crystal; space group; case; functional; result
SrAu2; P6/mmm; neutral Au interstitial, 36-atom cell; DFT (PBE); density of states within about 0.4 eV of the Fermi energy 0.321 states/eV per atom
W3Mo2; Fmmm, No. 69; -; DFT (PBEsol); density of states within about 0.2 eV of the Fermi energy 0.534 states/eV per atom